Computed values

At the r²SCAN+rVV10 level, Li4S (space group I41/amd) shows a volume per atom of 18.2 Å^3/atom.
At the HSE06 level, BiClSe (space group Pnma) shows a calculated bandgap energy of 2.53 eV.
At the PBEsol level, Dy2S4Zr (space group Cmmm) shows a density of 5.87 g/cc and a Fermi-level density of states of 0.42 per eV per atom.
At the r2SCAN level, H3Li2Pd (space group Pmma) shows a net spin moment of 0.00 Bohr magnetons per atom.